Hf2Si (I4/mcm): theory against experiment

### Lattice constant c
| source | value | notes |
|---|---|---|
| PBEsol | 5.147 Å | calculated |
| LDA | 5.111 Å | calculated |
| r²SCAN | 5.169 Å | calculated |
| lab | 5.21 Å | tetragonal |

### Formation energy
| source | value | notes |
|---|---|---|
| SevenNet-0 (machine-learned potential) | -0.744 eV/atom | calculated |
| LDA | -0.793 eV/atom | calculated |
| RPA@r2SCAN | -0.707 eV/atom | calculated |
| PBE | -0.814 eV/atom | calculated |
| r²SCAN | -0.789 eV/atom | calculated |
| HSE06 | -0.811 eV/atom | calculated |
| PBEsol | -0.797 eV/atom | calculated |
| MACE-MPA-0 (machine-learned potential) | -0.742 eV/atom | calculated |
| r2SCAN+SOC | -0.791 eV/atom | calculated |
| the RPA on formation and cohesion (on r2SCAN's orbitals) | -0.71 eV/atom | calculated |
| OFR2 | -0.752 eV/atom | calculated |
| BEEF-vdW | -0.737 eV/atom | calculated |
| SevenNet-l3i5 (machine-learned potential) | -0.741 eV/atom | calculated |
| optB86b-vdW | -0.74 eV/atom | calculated |
| lab | -190 kJ/mol, or -0.65 eV/atom | formation enthalpy, 298 K |
| lab | -188.3 kJ/mol, or -0.6505 eV/atom | formation enthalpy |

### Lattice constant a
| source | value | notes |
|---|---|---|
| r²SCAN | 6.558 Å | calculated |
| LDA | 6.453 Å | calculated |
| PBEsol | 6.507 Å | calculated |
| lab | 6.553 Å | Al2Cu type |
| lab | 6.48 Å | tetragonal |

### Density
| source | value | notes |
|---|---|---|
| LDA | 12.01 g/cm³ | calculated |
| optB86b-vdW | 11.57 g/cm³ | calculated |
| r²SCAN | 11.5 g/cm³ | calculated |
| r2SCAN+rVV10 | 11.6 g/cm³ | calculated |
| PBEsol | 11.73 g/cm³ | calculated |
| lab | 11.7 g/cm³ | C16, X-ray density |
| lab | 11.685 g/cm³ | X-ray |
| lab | 11.49 g/cm³ | Al2Cu type |